Simulation summary

DFT-PBEsol gives CsHS in P21/m a calculated band-gap energy of 3.12 eV.
DSH gives C6H22Br4N2Sn in P-1 a calculated band-gap energy of 6.90 eV.
DSH gives YbCsF3 in Pm-3m (remark: 4f levels left out) a calculated band-gap energy of 12.69 eV.
DFT-r2SCAN predicts that In3Ga4P5As2 in R3m (biaxial ε∥ = +3%, (0001) plane) has a calculated band-gap energy of 0.47 eV.
HSE12s gives In2Au2Sr in P4/nmm a calculated band-gap energy of 0.00 eV.
HSE06+D3(BJ) gives Bi3S3Se2 in I4/mmm a calculated band-gap energy of 0.00 eV.
DFT-HSE06 predicts that SnHgCu2STe3 in Cm (uniaxial strain ε = +3% along [010]) (remark: doubtful) has a calculated band-gap energy of 0.37 eV.
DFT-r2SCAN predicts that Cd2Mg2CsAs3 in Pmmm has a calculated band-gap energy of 1.06 eV.
DFT-PBEsol predicts that NiW3Al2 in C2 (at a pressure of 8 GPa) has a calculated band-gap energy of 0.00 eV.
DFT-HSE06 predicts that Pb2ZnHgTe4 in P2/m has a calculated band-gap energy of 0.00 eV.
DFT-HSE06 gives CdAg2SiS2Se2 in C2 (+1.6% (001) biaxial strain, out-of-plane dimension fixed) a calculated band-gap energy of 1.68 eV.
DFT-PBEsol gives In4Al3P4As3 in R3m (on the lattice of In4Al3P4Sb3) a calculated band-gap energy of 0.18 eV.
MVS gives CuCo3Nb2 in R-3m (+2% (10-10) biaxial strain, out-of-plane dimension fixed) a calculated band-gap energy of 0.00 eV.
HSEsol predicts that ZnHg2Cd3S6 in P3m1 has a calculated band-gap energy of 1.21 eV.
MS2 gives PbV6Ta4Si in P-3m1 (lattice parameters set to Ta4V6GeSi values) a calculated band-gap energy of 0.00 eV.
HSE12s predicts that AuPt4Hf5 in P4/mmm (lattice parameters set to Ti5Pt4Au values) has a calculated band-gap energy of 0.00 eV.